Q: What does r2SCAN+SOC give for a vanadium-for-titanium substitution in RuTi2 (space group I4/mmm, no. 139) (on 1 of 18 sublattice sites)?
A: The substitution energy is 0.21 eV.

Q: What does PBEsol give for a (001) film of FeAs (about 9 Å thick, with Bi for the outermost As)?
A: The net moment is 0.72 μB per atom.